Calculated properties

Task: estimate the r2SCAN-D4/SMD//B3LYP-D4 result for Si-Si bond cleavage in Si(SiH$_{3}$)(OH)F-SiH$_{3}$ (a cluster model of silicon) by HF$_{2}$⁻ in aqueous solution (3 additional explicit water molecules, 1 M etchant, associative mechanism) (remark: this method missed its lab check).
Answer: free energy of activation ΔG$_{act}$ (25 °C, max. rise from reactants or any prior minimum) 48.0 kJ mol⁻¹ and log₁₀(k$_{TST}$/s⁻¹) per bond (25 °C, [etchant] = 1 M) 4.4

Task: estimate the transition-state theory with Eckart tunneling on ωB97M-V//ωB97X-D3(BJ) result for the gas-phase reaction Si(CH3)3(OCH3) + cyclo[NHSiH2NHSiH2] → Si(CH3)3(cyclo[NSiH2NHSiH2]) + CH3OH (second reactant: a molecular model of a silazane ring of two Si; surface modeled: silicon nitride) (remark: not checked against measurements; a structure keeps a stray imaginary mode).
Answer: decadic logarithm of the reaction rate constant in cm³ per molecule per second at 100 °C in the high-pressure limit -36.4, decadic logarithm of the reaction rate constant in cm³ per molecule per second at 200 °C in the high-pressure limit -32.1, decadic logarithm of the reaction rate constant in cm³ per molecule per second at 300 °C in the high-pressure limit -29.2 and decadic logarithm of the reaction rate constant in cm³ per molecule per second at 400 °C in the high-pressure limit -27.1